When a 180° domain wall on the (010) plane of Pca2_1 ZrO$_2$ (tetragonal distortion pattern preserved, polar layers aligned, strain perpendicular to the polar axis of 0% along a and -3% along b) is calculated with r2SCAN+rVV10 (remark: not checked against measurements), the domain-wall energy is 420.9 mJ/m², the barrier for rigid one-step wall motion, O staying in its cation tetrahedron is 16.3 mJ/m², the zero-barrier field for whole-wall motion (T = 0 K, oxygen remaining in its tetrahedral cation cage) is 1.3 MV/cm, the change in polarization across the wall, with oxygen staying in its cation tetrahedron is 120.8 μC/cm² and the normal expansion at the domain wall, δ$_⊥$ is 13 pm.

We ran PBEsol on a 180° domain wall on the (100) plane of Pca2_1 HfO$_2$ (ε$_{biaxial}$ = -2% in the plane perpendicular to the polar axis, tetragonal pattern preserved, polar layers in register) (remark: not checked against measurements) and found that its domain-wall energy is 281.3 mJ/m², its barrier for rigid one-step wall motion, O staying in its cation tetrahedron is 91.7 mJ/m² and its change in polarization across the wall, with oxygen staying in its cation tetrahedron is 120.9 μC/cm².

When a 180° domain wall on the (100) plane of Pca2_1 Hf$_{0.5}$Zr$_{0.5}$O$_2$ (with the tetragonal pattern reversed and the polar layers in register, cations ordered in planes that alternate along b) is calculated with r2SCAN+rVV10 (remark: not checked against measurements), the domain-wall energy is 235.6 mJ/m², the coherent wall-motion barrier per step with O passing through the cation plane is 55.6 mJ/m², the field that removes the barrier for the whole wall to move at 0 K (with oxygen crossing the cation plane) is 2.9 MV/cm, the ΔP across the domain wall (oxygen crossing the cation plane) is 134.1 μC/cm² and the normal expansion at the domain wall, δ$_⊥$ is -6 pm.